Simulation summary

[MACE-MPA-0 (machine-learned potential)] C15 SrAl2, neutral vacancy on the Sr sublattice, supercell of 48 atoms, under strontium-rich conditions: E_f = 1.85 eV
[PET-OMat-S (machine-learned potential)] Al2GaP2As (space group Imm2): formation energy from the elements = -0.52 eV atom⁻¹